First-principles data

According to r²SCAN, substitutional Pd on the Te site (PdTe) in α-tellurium dioxide [P41212] (remark: this charge state isn't settled) has a r_min(Pd–O), charge state q = +4 of 1.90 Å, a Pd off-site displacement, q = +4 of 1.14 Å, a r_min(Pd–O), charge state q = +3 of 1.93 Å, a Pd off-site displacement, q = +3 of 1.04 Å, a r_min(Pd–O), charge state q = +1 of 1.92 Å and a Pd off-site displacement, q = +1 of 0.47 Å.
At the optB88-vdW//rev-vdW-DF2 level, the conversion of adsorbed CH3CH2I to adsorbed CH2CH2I plus adsorbed hydrogen on Ru(0001) covered beforehand by 0.6 p-cymene per nm² (1.59 nm² cell, cymene: p-cymene) (remark: the same calculation in rev-vdW-DF2 missed its lab check on clean surfaces' barriers; the saddle is mainly another motion than the bond's breaking; a reactant or product has no intact minimum; further bonds break past the saddle) shows a forward activation barrier from the adsorbed reactant of 0.18 eV.
According to PBEsol on r2SCAN geometries, dissolved Be in CoSi2 [Fm-3m] (rich limits set by the pure elements or spontaneous vacancies, ignoring other compounds) (remark: the same calculation in r2SCAN missed its lab check; this route is in doubt) has an equilibrium E_a for Si-vacancy-assisted diffusion from the ground-state site, Co-rich of 3.20 eV and an activation energy for Si-vacancy-mediated diffusion at equilibrium under Si-rich conditions, referenced to the most stable site of 5.51 eV.
At the HSE level, substitutional Na on the In site (NaIn) in bixbyite indium(III) oxide (In site with 6 O ligands, mean bond length 2.19 Å, net spin moment 1 μB when the charge is +1 and 0 μB when it is 0) (remark: the same atoms are lower as another defect; the carrier changes its orbital on the way; such barriers missed their lab check, and real ones can be far lower) shows a classical thermal barrier for electron capture from the 1D configuration-coordinate model, starting charge state +1 of 0.19 eV.
According to GGA-PBEsol, the band of the bend of CH bonded to two C and Ru (mixed with the skeletal bend at CH bonded to two C and Ru; the 6th highest in wavenumber of 6 such; 5 modes per cell) at the reacting site before the step O-Ru(C5H5)(CO)2* + H2O → O-Ru(OH)(CO)2* + CpH (earlier: RuCpEt(CO)2 binds at O-H and loses Et as C2H6) on α-cristobalite SiO2(101) with 4.9 single silanols per nm² (1.6 nm² cell) (remark: not checked against measurements) has an infrared intensity per cell for polarization perpendicular to the surface of 16 km/mol.
At the HSE06 ΔSCF on r2SCAN+rVV10 geometries level, a C atom (bonded to 3 F and C) of intact adsorbed CF3COOH on bare monoclinic ZrO2(-111) (coverage 0.75 per nm²) (remark: not checked against measurements; at best metastable, as a reacted form is lower; a bond of the surface opens) shows a C 1s core-level shift with respect to C bound to 3 F and another C in gaseous CF3COOH of -2.24 eV.
At the DD-PBE0 on HSE06 geometries level, an O monovacancy paired with substitutional Y on the Zr site (VO–YZr) in ordered Hf0.5Zr0.5O2 [Pc] (polar o-phase, (001) planes stacked Hf/Zr/Hf/Zr, q = +2, spin state S = 1/2, O site with a first shell of 1 Hf + 2 Zr at d_avg = 2.11 Å, local symmetry ~C1) shows an integrated spin density summed over all Hf sites of -0.02 electrons, an integrated spin density summed over all O sites of 1.03 electrons, an integrated spin density summed over all Y sites of 0.00 electrons and an integrated spin density summed over all Zr sites of -0.01 electrons.
At the r2SCAN+rVV10 level, the ligand transfer F* + BFCl2 → Cl* + BF2Cl, which hands Cl to a top Li atom (originally bonded to 5 F) on LiF(100) surface (1.18 nm² supercell) (remark: this method missed its lab check on barriers; a higher saddle may lie on the way; a lower path may exist; the saddle covers only a later part of the step) shows an activation energy E_a, referenced to the adsorbed state of 0.60 eV and a transition state energy with respect to the separated reactants of -0.37 eV.
At the LAK on r2SCAN geometries level, an O atom (bonded to 4 In; 2.66 Å from the defect) (the higher in coupling of 2 such) at an O vacancy with one H 3.1 Å away (charge -1; as H on metal; the missing O was bonded to 4 In; the metals nearest to the vacant site are In at 1.7 Å, In at 1.9 Å, In at 2.2 Å, In at 3.1 Å and In at 3.7 Å) in amorphous mixed oxide of indium, gallium and zinc in the atomic proportions 10:1:1 (remark: such values missed their lab check; a learned potential made the glass; it may ionize in a larger cell; metals trap two of the electrons, and in HSE06 such forms are almost never as stable as charge +1) shows an oxygen-17 quadrupolar coupling C_Q of 2.48 MHz.
According to CCSD(T)//ωB97X-D3(BJ), the formation of OsO3(CH3O)(OH) from OsO4 and CH3OH via gas-phase addition (remark: not checked against measurements; its basis overbinds saddles with such heavy atoms, so the barrier is probably too low) has a ΔH‡(298 K) relative to separated reactants on the singlet surface of 95.2 kJ mol⁻¹.
According to harmonic transition-state theory on r2SCAN+rVV10//rev-vdW-DF2, the reaction Al(CH3CH(CH2)CH3)2* → Al(CH3CH(CH2)CH3)* + CH3CH(CH2)CH3* on Al/Cu-terminated η2-CuAl(001) (axes b < c < a) (remark: the same calculation in rev-vdW-DF2 missed its lab check on barriers) has a 200 °C forward rate constant, log10(k/s⁻¹) of 9.1, a 300 °C forward rate constant, log10(k/s⁻¹) of 9.7, a 400 °C forward rate constant, log10(k/s⁻¹) of 10.2 and a log10(k_rev/s⁻¹) at 300 °C, per site at unit coverages of 8.9.
At the HSE06 on r2SCAN geometries level, InSb (F-43m) with Ge on 3.12% of the In sites (4.5×10²⁰ cm⁻³) (periodic array of neutral dopants, at the undoped r2SCAN+rVV10 lattice, no spin-orbit coupling) (remark: this method missed its lab check) shows a theoretical bandgap shift of the undoped host with the same number of added electrons and a uniform compensating background of -0.012 eV.
According to rev-vdW-DF2, the sublimation Ga2(C4H7O3)2(Me)4(s) → Ga2(C4H7O3)2(Me)4(g) (C4H7O3 has SMILES COC(=O)C(C)[O-]) (molecular crystal, P21, Z = 2 (primitive cell)) (remark: this method missed its lab check on differences between like compounds; probably too high, as the crystal has no thermal expansion or disorder) has a ΔS_subl (T = 298 K, P = 1 bar) of 258 J/(mol K).
According to LDA, MgO:Be (rock salt, 6 Be_Mg in 16 f.u.) (stress-free P1 cell, most stable ordering found, pseudocubic frame with a ≤ b ≤ c) (remark: not checked against measurements; the rock-salt cell is probably only metastable; the rock-salt cell is far from its ideal form; includes local shifts around the defects) has a polar displacement parallel to c averaged over magnesium sites of 0.110 Å and a polarization P from ionic displacements and formal charges of 31.7 μC cm⁻².
At the r²SCAN level, a Zn atom (bonded to 4 O; 3.51 Å from the defect) at an O vacancy (charge 0; the missing O was bonded to 1 In and 3 Zn; nearest metals Zn at 1.5 Å, Zn at 2.0 Å, Zn at 2.4 Å, In at 2.5 Å and Zn at 3.1 Å) in amorphous indium-zinc oxide (1:5 In:Zn) (remark: such values missed their lab check; a learned potential made the glass) shows an electric quadrupole interaction constant C_Q(⁶⁷Zn) of -9.2 MHz and an EFG asymmetry parameter η of 0.63.
According to r2SCAN ΔSCF, a Ga atom (neighbours O at 1.82, 1.82, 1.85 and 1.87 Å; nearest metal Ga at 3.15 Å) in amorphous In-Ga-Zn oxide (In:Ga:Zn = 3:2:1) (defect-free, quenched sample 6) (remark: not checked against measurements; a learned potential made the glass) has a XPS chemical shift ΔE_b of the Ga 2p level relative to its mean in the defect-free film of -0.22 eV.
According to RPBE + harmonic transition-state theory on rescaled rev-vdW-DF2 geometries and vibrations, inward diffusive transport of H at the mixed Si–Ti termination of TiSi(210) (axes b < c < a, 1.0 H atoms/nm², from its most stable site on the surface to that up to 2.15 Å deep, no tunneling) (remark: not checked against measurements) has a log₁₀(k/s⁻¹) at 200 °C of 7.4, a log₁₀(k/s⁻¹) at 300 °C of 8.4 and a log₁₀(k/s⁻¹) at 400 °C of 9.1.
According to r2SCAN+rVV10, the etch step (*O)SiF3 + HCl(g) → *OH + SiClF3(g) (HCl breaking the last Si-O back bond; once the site has reacted with 2 HF; the site also has a dative bond to *NH2) on amorphous Si2N2O surface with 1.7 NH2/nm², 3.4 OH/nm² and 3.4 NH/nm² (at the Si initially bonded to F at 1.64, 1.64 and 1.67 Å, N at 1.75 Å and O at 1.77 Å, breaking its 1.77 Å bond, 1.18 nm² cell) (remark: not checked against measurements; one patch of a glass that a learned potential made; one site of one small amorphous model; the reference surface relaxed to a lower form; the surface is metastable, as it has a lower form) has an overall reaction energy at the best site identified (reactants and products both separated) of 0.17 eV.
At the r²SCAN level, vacancy-mediated migration of Nb in Ni-Al compound Ni2Al3 [P-3m1] (substitutional on the Ni site, paired with V_Ni) (remark: not checked against measurements; may not be converged with the cell's size) shows a solute–vacancy binding enthalpy at 0 K (positive when the pair is bound) of 1.50 eV.
According to GGA-PBEsol, diffusion of the Ni vacancy along the coincidence interface of Pnma NiSi(010) with Ta-terminated WC-type TaN(0001) (coincidence-site match of 5:19 surface cells, θ = 7.4°, TaN strain 3.5%, -3%) (remark: the same calculation in r2SCAN missed its lab check; an idealized interface) has a ΔE_m ([100]) of 1.61 eV, a ΔE_m ([00-1]) of 1.61 eV, an excess migration barrier over bulk for the easiest direction of -0.40 eV and a migration barrier in the easiest direction minus the bulk's, plus the segregation energy of -1.44 eV.
At the rev-vdW-DF2//r2SCAN+rVV10 level, the etch step (*Ge)(*GeH)2Ge• + CH2F2(g) → (*Ge)(*GeH)2GeF + CH2F(g) (the dangling bond taking F from CH2F2) on Ge(110), with one H on each top Ge atom (1.36 nm² cell) (remark: not checked against measurements) shows an adsorption energy ΔE_ads of the unreacted species (more negative = more strongly bound) of -0.18 eV, an energy of the separated products relative to the separated reactants of 0.46 eV, an adsorbed product complex energy with respect to the isolated reactants of 0.34 eV and an E_des of the gaseous product of 0.11 eV.
According to HSE06 on r2SCAN geometries, bulk BAs (F-43m) in which S substitutes for 3.12% of the As (N_S = 1.1×10²¹ cm⁻³) (periodic neutral impurities, r2SCAN lattice of the undoped host, spin-orbit coupling neglected) (remark: this method missed its lab check) has a height of the Fermi level above the valence band top of 2.079 eV, an electron conductivity effective mass of 0.386 m_0 and an unscreened plasma energy ħω_p of 2.02 eV.
According to RPBE on r2SCAN geometries, the recoil ejection of MoH from the surface of initially clean Mo(110) with 3.6 H atoms added per nm² (kick along the outward normal to the group MoH as a whole with ligands that it shared with its neighbours, which has 10 Mo-Mo and 2 H-Mo bonds to the surface and whose Mo lies 1.07 Å below the highest atom, 0.84 nm² cell at 0 K) (remark: the same calculation in r2SCAN missed its lab check on differences between elements' cohesive energies) has an energy to remove a neutral MoH fragment to infinity without any relaxation of 7.99 eV.
According to r²SCAN, vacancy-mediated migration of Bi in tantalum nitride [P-62m] (substitutional on the Ta site, paired with V_Ta) has a Bader charge of Bi in the lowest-energy configuration of 0.70 e, a Bi magnetic moment in the lowest-energy configuration of 0 Bohr magnetons, a relaxation volume in the lowest-energy state of 3.2 Å^3 and a shortest Bi–N interatomic distance in the most stable configuration of 2.25 Å.